Calculated properties

r2SCAN gives YC2O6 [I-42d, tetragonal] a volumetric mass density of 3.34 g cm⁻³, an energy relative to the most stable decomposition products of 128 meV atom⁻¹, an atomisation energy per atom of 6.04 eV per atom and a total density of states (TDOS) at EF of 0.67 per eV per atom.
LDA gives Ti3NbC2 [R-3m] a volumetric mass density of 5.64 g cm⁻³, an energy relative to the most stable decomposition products of 72 meV atom⁻¹ and a total density of states (TDOS) at EF of 0.69 per eV per atom.